{"compound": "low-density a-SiO2", "system": "reaction Si-O + H2 → Si-H + H-O of one molecule with one Si-O bond, at one 1.62 Å bond picked for a low transition state, with the attacked Si bonded to 4 O, and the leaving O to 2 Si at an angle of 129° to the bond", "method": "r2SCAN on r2SCAN+rVV10 geometries", "remark": "the same calculation in r2SCAN+rVV10 missed its lab check on reaction energies; the glass is a bond-switching model", "net reaction energy E_rxn (reference: molecule in vacuum and empty glass matrix, negative values favorable) [eV]": 1.49}
{"compound": "decomposition of surface-bound SiHCl3 to surface-bound SiHCl2 and Cl on Si-terminated PtSi(011) (b < a < c) bearing an Pt precoverage of 17.7 per nm²", "system": "1.58 nm² cell", "method": "RPBE//rev-vdW-DF2", "remark": "not checked against measurements; an adsorbed state may be short-lived; it may split as it lands", "Δ_rE for separately adsorbed species [eV]": -0.65}
{"compound": "amorphous AlOF", "system": "ligand transfer F* + AlH(CH3)2 → H* + AlF(CH3)2, which hands H to a top Al atom (originally bonded to 4 F and 2 O), 1.39 nm² cell", "method": "rev-vdW-DF2//r2SCAN+rVV10", "remark": "not checked against measurements; one site of one small amorphous model; the ligand ends on another atom; the starting site has a lower form", "ΔE_reaction, most strongly bound state found to noninteracting products [eV]": 1.92}
{"compound": "SiHCl3* → SiHCl2* + Cl* step on CoSi2(111) with Si termination and 9.0 Cl per nm² preadsorbed", "system": "1.12 nm² cell", "method": "r2SCAN+rVV10//rev-vdW-DF2", "remark": "not checked against measurements; the surface itself rearranges; the layer rearranges into a higher form than its reference, and a lower one may exist; may include a further rebuilding of the surface", "Δ_rE for separately adsorbed species [eV]": 1.68}
{"compound": "Ge(110), with one F on each top Ge atom", "system": "etch step (*Ge)(*GeF)GeF2 + H(g) → (*Ge)GeHF2 + *GeF• (H• breaking the Ge-Ge chain bond; once the site has reacted with 1 F2), 1.36 nm² cell", "method": "HSE06-D3(BJ)//r2SCAN+rVV10 with a CCSD(T) cluster correction", "remark": "not checked against measurements", "reaction energy ΔE_r from the isolated reactants to the product [eV]": -1.41}
{"compound": "hydrogen-terminated InN(000-1) surface", "system": "reaction H* + H* → H2(g) (recombinative desorption) at two neighbouring top atoms (N-H and N-H), H on three top atoms in four, 1.30 nm² cell", "method": "rev-vdW-DF2//r2SCAN+rVV10", "remark": "not checked against measurements", "ΔE_rxn (separated products) [eV]": 4.71}
{"compound": "the reaction CF3* → CF2* + F* on Rh(100)", "method": "rev-vdW-DF2", "remark": "not checked against measurements", "Δ_rE for separately adsorbed species [eV]": -0.54}
{"compound": "elementary step Al(Me-amd)(CH3)* → Al(CH3)* + Me-amd* on the Co(0001) surface", "system": "Me-amd: N,N'-dimethylacetamidinate", "method": "rev-vdW-DF2", "remark": "this method puts whole depositions too far uphill", "Δ_rE for separately adsorbed species [eV]": 0.18}
{"compound": "elementary step Mo(NH)(PF3)* → MoN(PF3)* + H* on β-Mo2N(001) (Mo/N termination)", "method": "optB88-vdW//rev-vdW-DF2", "remark": "this method puts whole depositions too far uphill; a ligand is bound by another atom than usual", "Δ_rE for separately adsorbed species [eV]": 0.23}
{"compound": "reaction Cu(Cp)* → Cu* + (Cp)* on Cu(111)", "method": "r2SCAN+rVV10//rev-vdW-DF2", "remark": "this method puts whole depositions too far uphill", "Δ_rE for separately adsorbed species [eV]": 0.16}
{"compound": "Ta(110) with 0.8 F per nm² on its terrace", "system": "etch step *TaF + *F → TaF2(g) (the Ta is an adatom, and takes F from the terrace), 1.23 nm² cell", "method": "r2SCAN+rVV10", "remark": "not checked against measurements; the open-shell product is less sure", "reaction energy including product desorption [eV]": 4.98, "energy of the desorbed gaseous product relative to its adsorbed state [eV]": 5.32}
{"compound": "the reaction cyclo[CH2CH2CH2CHCHCH]* → chd* + H* on Si/Ti-terminated Ti5Si3(0001)", "system": "chd: 1,3-cyclohexadiene", "method": "optB88-vdW//rev-vdW-DF2", "remark": "not checked against measurements; the program warned about an electronic state", "Δ_rE for separately adsorbed species [eV]": -1.06}